First-principles data

Calculations on monoclinic Al2CoLa8 (C2/m) with r2SCAN (remark: metallic, and in good metals electrons carry most of the heat) yield a bulk over shear modulus of 2.17, a longitudinal sound speed of 3.24 km/s, a transverse sound speed of 1.73 km/s, a mean sound speed of 1.93 km/s, a Debye temperature of 185 K and a minimum lattice thermal conductivity of 0.39 W/(m K).
With r²SCAN+U+rVV10, we obtain for triclinic FeMn5MgO12 (P1) a bulk over shear modulus of 1.67, a longitudinal sound speed of 5.97 km/s, a transverse sound speed of 3.45 km/s, a mean sound speed of 3.83 km/s, a Debye temperature of 518 K and a minimum lattice thermal conductivity of 1.5 W/(m K).
Calculations on monoclinic MoLaBO6 (P21) with r2SCAN yield a bulk over shear modulus of 2.70, a longitudinal sound speed of 5.54 km/s, a transverse sound speed of 2.76 km/s, a mean sound speed of 3.09 km/s, a Debye temperature of 393 K and a minimum lattice thermal conductivity of 1.1 W/(m K).
With r2SCAN, we obtain for orthorhombic GaRu2YC (Cmcm) (remark: metallic, and in good metals electrons carry most of the heat) a bulk over shear modulus of 3.01, a longitudinal sound speed of 5.54 km/s, a transverse sound speed of 2.66 km/s, a mean sound speed of 2.99 km/s, a Debye temperature of 356 K and a minimum lattice thermal conductivity of 0.97 W/(m K).